Simulation summary

Compound & Symmetry & Case & Functional & Remark & Top optical phonon [cm-1] \\
\hline
In$_{2}$Al$_{2}$P$_{3}$Sb & R3m, rhombohedral & under biaxial strain of +1% in the (11$\bar{2}$0) plane & HSE06 hybrid DFT & without LO-TO splitting & 433 \\
LiAg$_{2}$SbS$_{4}$ & I$\bar{4}$, tetragonal & +1% strain applied along the [110] axis & PET-OMat-S (machine-learned potential) & without LO-TO splitting & 341 \\